Simulation summary

At the MACE-MPA-0 (machine-learned potential) level, a Ca substitutional on Pt in L12 PtCu3 (substituted fraction x = 1/8) shows a substitutional energy of 1.09 eV.

According to DFT (PBEsol), the (100) surface of La4CoBi2 (I4/mmm) (9.9 Å film) has a density of electronic states g(E) within roughly 0.2 eV on either side of the Fermi level of 1.004 states/eV per atom.

At the HSE06+D3(BJ) level, 4Hc-tantalum diselenide shows a density of electronic states g(E) within roughly 0.4 eV on either side of the Fermi level of 0.550 states/eV per atom.

According to DFT (r2SCAN), Ca substituting for Y in cubic Laves phase YCo2 (Fd-3m) (1 in 8) has a density of electronic states g(E) within roughly 0.4 eV on either side of the Fermi level of 0.820 states/eV per atom, a DOS spin polarization near E_F of -57.87 %, a total spin moment per cell of 17.09 Bohr magnetons and a maximum atom-resolved spin moment of 1.597 Bohr magnetons.

At the PET-OMat-S (machine-learned potential) level, neutral In on the Tl site in TlInSb4 (P6/mmm) (pure-element reservoirs, 36-atom supercell) shows a formation energy E_f of 0.14 eV.

According to DFT (r2SCAN), a neutral C interstitial in RhZn15 (P312) (48-atom cell) has a density of electronic states g(E) within roughly 0.4 eV on either side of the Fermi level of 0.233 states/eV per atom.

According to HSEsol, MgCrO3 (10-11) (R-3) (thickness t = 8.2 Å) has a maximum atom-resolved spin moment of 2.449 Bohr magnetons.

At the PBEsol+DMFT level, CrTiHfN3 (11-20) (P3m1) (thickness t = 6.1 Å) (remark: not the ground state) shows a largest lasting magnetic moment of any d shell in the paramagnetic regime of 2.991 Bohr magnetons and a max. instantaneous d moment of 3.338 Bohr magnetons.

According to DFT (PBEsol), Zr2IrP (010) (P21/m) (thickness t = 7.6 Å) has a surface energy of 2.03 J/m2.

According to SG4, Mo4Al3 (I4/mmm) has a density of electronic states g(E) within roughly 0.4 eV on either side of the Fermi level of 0.537 states/eV per atom.

According to hybrid DFT (HSE06), a neutral Ga-site vacancy in NbV2Ga2 (P4/mbm) (30 atoms per supercell) has a density of electronic states g(E) within roughly 0.4 eV on either side of the Fermi level of 0.514 states/eV per atom.

At the r2SCAN+SOC level, V6Mo (11-20) (R-3) (thickness t = 5.6 Å) shows a density of electronic states g(E) within roughly 0.2 eV on either side of the Fermi level of 1.480 states/eV per atom.

At the DFT (r2SCAN) level, Bi substituting for Pb (site 3 of 4) in Pb8S6SeTe (P2/m) (1 in 16) shows an a of 7.407 Å, a b of 4.327 Å, a cell parameter along the c axis of 14.15 Å, an average nearest-neighbor distance at the 6-coordinate dopant site of 2.889 Å and a ΔV/V (per-atom volumes) of 0.072 %.

At the DFT (r2SCAN) level, Pd4Cu3In2 (C2/m) shows a volume per atom of 14.9 A^3/atom.

According to DD-RSH-CAM, Be2STe (I-42d) has a calculated widest band gap in the vicinity of the Fermi level of 3.252 eV and a calculated energy gap between occupied and unoccupied states of 3.252 eV.

At the DFT (r2SCAN) level, germanium dioxide (C2/m) shows a bulk elastic modulus of 196 GPa. Experiment gives GeO2 (argutite, P42/mnm) a bulk modulus of 258 GPa (isothermal).

At the SOGGA level, a Mo substitutional on Zr in Zr4FeCo (I422) (substituted fraction x = 1/16) (remark: doubtful: it includes the strain energy of another functional's geometry) shows a substitutional energy of 0.81 eV.

According to HSE12s, layered perovskite NaLaTiO4 (100) (thickness t = 5.6 Å) has a calculated E_gap of 4.12 eV.

At the DFT (r2SCAN) level, VSnPt2Se8 (P2/m) shows a density of electronic states g(E) within roughly 0.4 eV on either side of the Fermi level of 0.340 states/eV per atom, a DOS spin polarization near E_F of 41.13 % and a maximum atom-resolved spin moment of 1.682 Bohr magnetons.

At the rVV10 level, NbTi2SnS8 (C2) (remark: without LO-TO splitting) shows a maximum zone-center phonon frequency (no LO-TO splitting) of 352 cm⁻¹.

At the MACE-MPA-0 (machine-learned potential) level, MnRh6Al5 (Cmmm) shows a heat of formation of -0.98 eV per atom.

According to DFT-LDA, ScSbO4 (P21/c) has a hole effective mass m_h* harmonically averaged over directions of 1.793 m_0.

At the HISS level, Y4Ru3Ni (100) (I4/mmm) (thickness t = 7.1 Å) shows an electron work function of 3.77 eV.

At the DFT (r2SCAN) level, Nb substituting for Lu (site 2 of 2) in Lu2SiO5 (P21/c) (1 in 8) shows a total spin moment per cell of 2 Bohr magnetons.